Simulation summary

Crystal & Symmetry & System & Theory & Remark & Result \\
\hline
SrLaGa3O7 & Cmm2, orthorhombic & substitutional F on the O site, Wyck. 4d, x/a = 0.15, y/b = 0, z/c = 0.81 & r²SCAN with HSE06 band edges & - & number of unpaired electrons (q = +1) 0.00; number of unpaired electrons (q = 0) 1; number of unpaired electrons (q = -1) 0.00 \\
La2(SeO3)3 & Pnma & O vacancy, site 8d at 0.07 0.04 0.85 & r²SCAN with HSE06 band edges & further charges may be stable & number of unpaired electrons (q = +2) 0.00; number of unpaired electrons (q = +1) 1; number of unpaired electrons (q = 0) 0.00 \\
Cd8Te7Se & F-43m, cubic & vacancy on the Cd sublattice, 16e (0.62, 0.62, 0.62) & r²SCAN+rVV10 with HSE06 band edges & - & number of unpaired electrons (q = +2) 0.00; number of unpaired electrons (q = 0) 0.00; number of unpaired electrons (q = -1) 1; number of unpaired electrons (q = -2) 0.00 \\
tungstenite (tungsten disulphide) & P6_3/mmc, hexagonal & antisite S on the W sublattice & r²SCAN+rVV10 with HSE06 band edges & - & number of unpaired electrons (q = 0) 0.00; number of unpaired electrons (q = -1) 1; number of unpaired electrons (q = -2) 0.00 \\
alpha-Mg2V2O7 & P21/c & interstitial H & r²SCAN with HSE06 band edges & - & number of unpaired electrons (q = +1) 0.00; number of unpaired electrons (q = 0) 1 \\
Mg2ZnO3 & P-3m1, trigonal & interstitial O & r²SCAN with HSE06 band edges & - & number of unpaired electrons (q = +1) 1; number of unpaired electrons (q = 0) 0.00; number of unpaired electrons (q = -2) 0.00 \\
Sr2BiScO6 & P2_1/c, monoclinic & vacancy on the Sr sublattice & r²SCAN with HSE06 band edges & - & number of unpaired electrons (q = +2) 2; number of unpaired electrons (q = +1) 1; number of unpaired electrons (q = 0) 0.00; number of unpaired electrons (q = -1) 1; number of unpaired electrons (q = -2) 0.00 \\
Ga3AlP4 & P-43m, cubic & substitutional O on the P site & r²SCAN with HSE06 band edges & - & number of unpaired electrons (q = +1) 0.00; number of unpaired electrons (q = 0) 1; number of unpaired electrons (q = -1) 0.00 \\
Rb2K2OI2 & I4/mmm, tetragonal & substitutional Te on the I site & r²SCAN+rVV10 with HSE06 band edges & further charges may be stable & number of unpaired electrons (q = 0) 1; number of unpaired electrons (q = -1) 0.00 \\
Cu2CdSiSe2S2 & C2, monoclinic & substitutional P on the Si site & r²SCAN with HSE06 band edges & - & number of unpaired electrons (q = +1) 0.00; number of unpaired electrons (q = 0) 1; number of unpaired electrons (q = -1) 0.00 \\
SrSnTeO6 & P312, trigonal & substitutional La on the Sr site & r²SCAN with HSE06 band edges & further charges may be stable & number of unpaired electrons (q = +1) 0.00; number of unpaired electrons (q = 0) 1 \\
Ga2SiSe & I-42d & Ni on Ga's site & r²SCAN with HSE06 band edges & further charges may be stable & number of unpaired electrons (q = 0) 1; number of unpaired electrons (q = -2) 1 \\
Ba3MgSb2O9 & P6_3/mmc, hexagonal & substitutional Al on the Mg site & r²SCAN with HSE06 band edges & - & number of unpaired electrons (q = +1) 0.00; number of unpaired electrons (q = 0) 1; number of unpaired electrons (q = -1) 0.00 \\
SrCu2GeS4 & P3_221, trigonal & antisite Cu on the Sr sublattice & r²SCAN with HSE06 band edges & further charges may be stable & number of unpaired electrons (q = 0) 1; number of unpaired electrons (q = -1) 0.00; number of unpaired electrons (q = -3) 0.00 \\
copper thiocyanate & P6_3mc, hexagonal & substitutional F on the S site & r²SCAN with HSE06 band edges & further charges may be stable & number of unpaired electrons (q = 0) 1; number of unpaired electrons (q = -1) 0.00 \\
AgGaTe2 & I-42d & Te on Ga's site & r²SCAN+rVV10 with HSE06 band edges & - & number of unpaired electrons (q = +1) 0.00; number of unpaired electrons (q = 0) 1; number of unpaired electrons (q = -1) 0.00 \\
K2Zn(H2P2O7)2·2H2O & P-1 & K vacancy & r²SCAN with HSE06 band edges & further charges may be stable & number of unpaired electrons (q = 0) 1; number of unpaired electrons (q = -1) 0.00 \\
SrCa(CO3)2 & Pmc2_1, orthorhombic & interstitial O & r²SCAN with HSE06 band edges & - & number of unpaired electrons (q = +1) 1; number of unpaired electrons (q = 0) 0.00; number of unpaired electrons (q = -1) 1; number of unpaired electrons (q = -2) 0.00 \\
Sr2MgSb2 & Cmc2_1, orthorhombic & substitutional Ni on the Mg site & r²SCAN+rVV10 with HSE06 band edges & - & number of unpaired electrons (q = 0) 2; number of unpaired electrons (q = -1) 1 \\
double perovskite Sr2InTaO6 & - & antisite Ta on the In sublattice & r²SCAN with HSE06 band edges & further charges may be stable & number of unpaired electrons (q = +2) 0.00; number of unpaired electrons (q = +1) 1; number of unpaired electrons (q = 0) 2; number of unpaired electrons (q = -1) 3 \\
BaSnS3 & Pnma, orthorhombic & antisite Ba on the Sn sublattice & r²SCAN+rVV10 with HSE06 band edges & further charges may be stable & number of unpaired electrons (q = 0) 0.00; number of unpaired electrons (q = -1) 1; number of unpaired electrons (q = -2) 0.00 \\
NaVO2F2 & P2_1, monoclinic & substitutional Cl on the O site, Wyckoff site 2a, x = 0.22, y = 0.04, z = 0.56 & r²SCAN with HSE06 band edges & further charges may be stable & number of unpaired electrons (q = +1) 0.00; number of unpaired electrons (q = 0) 1 \\
CaCu2O4 & I4_1/a, tetragonal & interstitial O & r²SCAN with HSE06 band edges & - & number of unpaired electrons (q = +1) 1; number of unpaired electrons (q = 0) 0.00 \\
GaAlP2 & I-42d & P on Al's site & r²SCAN with HSE06 band edges & - & number of unpaired electrons (q = +2) 0.00; number of unpaired electrons (q = +1) 1; number of unpaired electrons (q = 0) 0.00; number of unpaired electrons (q = -1) 1 \\